Li2Mg2IrAuIn2 [P-4m2, no. 115]
functional: r2SCAN meta-GGA
total DOS at the Fermi energy calculated with SOC: 0.36 per eV per atom

strontium rhodium gold germanide Sr2RhAu3Ge4 [P-4m2, no. 115]
functional: r2SCAN meta-GGA
total DOS at the Fermi energy calculated with SOC: 0.46 per eV per atom

intermetallic EuHg [Pm-3m, no. 221]
functional: r2SCAN meta-GGA
total DOS at the Fermi energy calculated with SOC: 0.82 per eV per atom

intermetallic ScPdAgAu [I-4m2, no. 119]
functional: r2SCAN meta-GGA
total DOS at the Fermi energy calculated with SOC: 0.40 per eV per atom

intermetallic U4RuPt [P1, no. 1]
functional: r2SCAN meta-GGA
total DOS at the Fermi energy calculated with SOC: 1.51 per eV per atom

intermetallic Ba2CaAg3Sn4 [P-4m2, no. 115]
functional: r2SCAN meta-GGA
total DOS at the Fermi energy calculated with SOC: 0.62 per eV per atom

intermetallic TaNb2Mo [F-43m, no. 216]
functional: r2SCAN meta-GGA
total DOS at the Fermi energy calculated with SOC: 1.08 per eV per atom

intermetallic NiRh3Ir12 [P4/mmm, no. 123]
functional: r2SCAN meta-GGA
total DOS at the Fermi energy calculated with SOC: 0.97 per eV per atom
cohesive energy Ec including the spin-orbit interaction: 6.06 eV per atom

intermetallic YPdAu [I4mm, no. 107]
functional: r2SCAN meta-GGA
total DOS at the Fermi energy calculated with SOC: 0.45 per eV per atom

SrCaAg2Sb2 [P-3m1]
functional: r2SCAN+rVV10
total DOS at the Fermi energy calculated with SOC: 0.014 per eV per atom

intermetallic FrAu3 [C2/m, no. 12]
functional: r2SCAN meta-GGA
total DOS at the Fermi energy calculated with SOC: 0.32 per eV per atom

tantalum ruthenium telluride Ta2RuTe4 [P-1, no. 2]
functional: r2SCAN+rVV10
total DOS at the Fermi energy calculated with SOC: 0.42 per eV per atom

Ta5Pt3 [Cmmm]
functional: r2SCAN meta-GGA
total DOS at the Fermi energy calculated with SOC: 0.71 per eV per atom
cohesive energy Ec including the spin-orbit interaction: 7.12 eV per atom

Ti3TaIr12 [P4/mmm]
functional: r2SCAN meta-GGA
total DOS at the Fermi energy calculated with SOC: 0.56 per eV per atom
cohesive energy Ec including the spin-orbit interaction: 6.91 eV per atom

sodium manganese chromium telluride Na3MnCr2Te6 [C2/m, no. 12]
functional: r2SCAN+rVV10
total DOS at the Fermi energy calculated with SOC: 0.31 per eV per atom

AgSn2GeAs4 [I-42m]
functional: r2SCAN+rVV10
total DOS at the Fermi energy calculated with SOC: 0.28 per eV per atom